Calculated properties

MnCu4Au (No. 216)
functional: r²SCAN
Cu-site Vzz: -4.32 ×10²¹ V/m²
EFG asymmetry (Cu): 0.01
magnitude of e²qQ/h at the Cu site: 23.0 MHz
maximum copper nuclear quadrupole resonance (NQR) frequency: 11.5 MHz

Hf5Mn4Zn (No. 123)
functional: r²SCAN
Zn-site Vzz: -0.47 ×10²¹ V/m²
EFG asymmetry (Zn): 0.00
magnitude of e²qQ/h at the Zn site: 1.37 MHz
maximum zinc nuclear quadrupole resonance (NQR) frequency: 0.412 MHz